α-cristobalite SiO2(101) surface with 4.9 single silanol groups/nm², reaction O-AlEt2* + H2O2 → O-AlEt(OOH)* + C2H6 (co-reactant's ligand exchange; following O-H* + AlEt3 → O-AlEt2* + C2H6; the grafted Al is bonded to one O and one OH of the surface), 1.63 nm² cell by transition-state theory on RPBE//r2SCAN+rVV10 (remark: r2SCAN+rVV10 missed its lab check on barriers) -> log10 of the number of barrier crossings per second per free site from the gas at 1 Torr and 100 °C -3.1, log10 of the number of barrier crossings per second per free site from the gas at 1 Torr and 200 °C -2.4, log10 of the number of barrier crossings per second per free site from the gas at 1 Torr and 300 °C -1.9, log10 of the number of barrier crossings per second per free site from the gas at 1 Torr and 400 °C -1.6, log10 of the rate constant (s⁻¹) for reaction from the adsorbed state at 100 °C 3.3, log10 of the rate constant (s⁻¹) for reaction from the adsorbed state at 200 °C 5.3